1. fluorite IrO2 (Fm-3m): DFT (r2SCAN) density of states within about 0.2 eV of the Fermi level 0.457 states/eV per atom, mean Fermi velocity 4.682 10⁵ m/s
2. TiSi2C3 (#156): rVV10 density of states within about 0.2 eV of the Fermi level 0.389 states/eV per atom
3. Ta2W3CN4 (#139): DFT (r2SCAN) density of states within about 0.2 eV of the Fermi level 0.241 states/eV per atom
4. Nb2SSe3 (#156): r2SCAN+rVV10 density of states within about 0.2 eV of the Fermi level 0.874 states/eV per atom
5. NaAgB2C2 (#164): vdW-DF-cx density of states within about 0.2 eV of the Fermi level 0.104 states/eV per atom
6. L10 NiFe (#123), +5.4% shear, axes [110] and [001]: DFT-PBEsol density of states within about 0.2 eV of the Fermi level 0.645 states/eV per atom, mean Fermi velocity 4.483 10⁵ m/s, spin polarisation near the Fermi level -32.06 %, largest spin moment on one atom 2.530 μB, energy relative to the unstrained cell 14.46 meV/atom, shear stress 7.870 GPa [experiment: unstrained Fe0.5Ni0.5 (alloy, Fm-3m): ordered moment 2.6 μB (for Fe, neutron diffraction and magnetometry)]
7. MoAg (Cmmm): DFT (r2SCAN) density of states within about 0.2 eV of the Fermi level 0.650 states/eV per atom, mean Fermi velocity 5.820 10⁵ m/s
8. Sn2AsBr (#38): DFT-PBE (remark: doubtful) density of states within about 0.2 eV of the Fermi level 0.118 states/eV per atom
9. κ-Co3AlC: DFT-PBEsol (remark: doubtful) density of states within about 0.2 eV of the Fermi level 0.508 states/eV per atom
10. Ba2VRuO6 (P4/mmm), +1.2% shear strain between [100] and [001]: DFT (r2SCAN) density of states within about 0.2 eV of the Fermi level 0.242 states/eV per atom, largest spin moment on one atom 1.070 μB
11. NbP (Fm-3m): DFT-PBE density of states within about 0.2 eV of the Fermi level 0.701 states/eV per atom, mean Fermi velocity 6.958 10⁵ m/s
12. InS (#194): DFT-PBE density of states within about 0.2 eV of the Fermi level 0.326 states/eV per atom, mean Fermi velocity 6.700 10⁵ m/s